First-principles data

r²SCAN+rVV10 predicts that an inhibitor layer of butylamine (bound by BuNH2 → C4H10N* + ½ H2) on clean (110) surface of tungsten (supercell area of 1.48 nm²) (remark: this method missed its lab check on layers' densities and losses; this form may be reached only by further steps) has a reaction energy per added molecule (from 4 to 4.7 per nm²) of -1.37 eV, a reaction energy per added molecule (from 4.7 to 5.4 per nm²) of -1.46 eV, a reaction energy per added molecule (from 5.4 to 6.1 per nm²) of -0.90 eV and a reaction energy per added molecule (from 6.1 to 6.7 per nm²) of 1.07 eV.
RPBE//rev-vdW-DF2 predicts that CHNH$_2$(ads) → NH$_2$(ads) + CH(ads) on Cu(111) has an activation barrier from the adsorbed reactant of 1.52 eV.
r²SCAN-D4//ωB97X-D3(BJ) predicts that F atom loss from gaseous ClOF to form ClO (remark: not checked against measurements) has a bond dissociation energy at 0 K of 1.68 eV.
rev-vdW-DF2 gives the band of the C-H stretch of CH2 bonded to C and N (the highest in wavenumber of 3 such; one mode per cell) at the reacting site after the step N-H* + Hf(NEtMe)4 → N-Hf(NEtMe)3* + HNEtMe on AlN(10-10) with 1 ML NH$_2$ atop surface Al and 1 ML H atop surface N (one per site) (simulation cell of 0.9 nm²) (remark: the product may have lower forms) a harmonic wavenumber of 2945 cm-1.
ωB97M-V without VV10//ωB97X-D3(BJ) predicts that gaseous Cu(OH)(dmap) (name: (1-dimethylamino-2-propoxo)(hydroxo)copper) (remark: not checked against measurements) has a mean static electronic polarizability of 15.6 Å³.
transition-state theory with Eckart tunneling on ωB97M-V//ωB97X-D3(BJ) predicts that the gas-phase silylation SiH(N(CH3)2)3 + SiH4 → CH3N(CH3)SiH(SiH3)N(CH3)CH3 + HN(CH3)2 (remark: not checked against measurements) has a log10 of the rate constant in cm³ molecule⁻¹ s⁻¹ (100 °C, high-pressure limit) of -39.8, a log10 of the rate constant in cm³ molecule⁻¹ s⁻¹ (200 °C, high-pressure limit) of -34.2, a log10 of the rate constant in cm³ molecule⁻¹ s⁻¹ (300 °C, high-pressure limit) of -30.5 and a log10 of the rate constant in cm³ molecule⁻¹ s⁻¹ (400 °C, high-pressure limit) of -27.9.
r2SCAN gives indium phosphide (InP) [No. 216] (relaxed [100] tensile loading at a fixed hydrostatic pressure of 8 GPa, with the pressurized crystal as the stress and strain reference) a transverse strain (along [010], at 15% tensile strain) of -5.2 % and a transverse strain (along [010], at 17.5% tensile strain) of -5.9 %.
ωB97M-V//ωB97X-D3(BJ) predicts that CO neutral loss (Co(CO)$_4$⁻ → Co(CO)$_3$⁻, gas phase) (remark: not checked against measurements; the double hybrid and the other functionals disagree) has a dissociation energy at 0 K of 2.07 eV.
optB86b-vdW on r²SCAN geometries predicts that Al diffusion by exchange with a vacancy in titanium disilicide (TiSi$_2$) [No. 70] (occupying the Si lattice site, associated with a missing Si atom, lattice constants in the order c > b > a) (remark: the same calculation in r2SCAN missed its lab check) has an activation energy of diffusion at a fixed vacancy concentration of 0.64 eV.
ωB97M-V/SMD//B3LYP-D4 with no outer waters predicts that [Ce(HO$_2$)$_3$(H$_2$O)$_4$]+ in water (roughly bicapped square antiprismatic, singlet, ligand bound by 3 O and 3 OH, protonated at coordinated O ×3; ligand, in any protonation state: peroxide) has a lowest Wiberg bond order from Ce to the ligand's O of 0.84, a highest Wiberg bond order from Ce to the ligand's O of 0.85, a lowest Wiberg bond order from Ce to the ligand's OH of 0.29, a highest Wiberg bond order from Ce to the ligand's OH of 0.30, a lowest Wiberg bond order from Ce to water of 0.29 and a highest Wiberg bond order from Ce to water of 0.32.
Experiment gives Zr5Pb3 (P63/mcm) a = 8.53 Å (Mn5Si3 type). r2SCAN gives Zr$_5$Pb$_3$ [No. 193] a lattice constant a of 8.625 Å and a lattice constant c of 5.867 Å.
RPBE predicts that the fcc Cu(111) / 14.9 O atoms per nm² / hcp Ru(0001) junction (listed from the bottom up, matched at 13:12 surface cells, strained by up to 1.4%, each crystal's close-packed rows turned from the last one's by 16°) (remark: the same calculation in r2SCAN missed its lab check; an idealized interface; a small or negative work is unsure) has a work of separation (at the weakest cut) of 0.10 J/m².
HSE06 gives an O vacancy–NH complex near the amorphous SiO$_2$/amorphous InGaZnO$_4$ interface (model 2) (6.6 Å into the a-InGaZnO$_4$ from interface 1) (remark: one site in one model; the passivant doesn't stay bonded at the defect) a net spin moment (charge state +2) of 0.00 μB.
r²SCAN+rVV10 predicts that a polar o-phase (Pca21) ZrO$_2$ (011) film with 8 layers of metal ions and vacuum on both sides (c-axis polarization, per 38 Å² cell: 2 extra F⁻ on the positive side, 2 F in place of O on the negative side) (remark: not checked against measurements; it may have no barrier to the lower form; only metastable) has a polar displacement in the film's middle as a share of the bulk's (along the bulk's direction) of 189 %, a polar displacement of the cations relative to the anions in the film's middle (in-plane magnitude) of 0.376 Å and a polar displacement of the cations relative to the anions in the film's middle (toward the positive face) of 0.397 Å.
r²SCAN+rVV10 predicts that the reaction Si-CH3 + H2O → Si-OH + CH4 of one molecule with one Si-CH3 bond in a-SiCN:H with 39 at.% H (modeled as Si$_{36}$N$_{22}$C$_{28}$H$_{54}$) (in the cleavage product of one 1.87 Å bond selected for a low-lying TS, attacked Si originally coordinated to 2 N and 2 C, departing C to 3 H and 1 Si at 109°, 110° and 114° relative to that bond) (remark: the glass is a bond-switching model) has a distance from the attacked Si to the molecule's O of 1.67 Å.
PBE0-D3(BJ)//ωB97X-D3(BJ) gives the gas-phase dissociative ionization e⁻ + Ir(EtCp)2 → Ir(EtCp)⁺ + EtCp + 2 e⁻ (remark: not checked against measurements) a thermochemical threshold energy at 0 K of 10.81 eV.